Calculated properties

Task: estimate the r²SCAN result for SrCoMnN2 (space group R3).
Answer: average volume per atom 14.1 Å³ per atom

Task: estimate the r²SCAN result for LiMgAlIrO6 (space group C2).
Answer: average volume per atom 10.9 Å³ per atom

Q: What does r²SCAN give for BaAu2NbS4 (space group Cm)?
A: The average volume per atom is 25.4 Å³ per atom.

Task: estimate the r²SCAN result for B2 FeSi.
Answer: average volume per atom 10.1 Å³ per atom